Formula & Symmetry & Theory & Refractive index n (λ → ∞) & High-frequency dielectric constant ε$_∞$ & Real refractive index (589 nm) & Optical birefringence (λ → ∞) & Birefringence Δn at 589 nm & ν$_d$ \\
\hline
C18H15ClN2O2 & P-1 & r2SCAN+rVV10 shifted to the HSE06 gap & 1.80 & 3.23 & 1.85 & 0.277 & 0.318 & 21 \\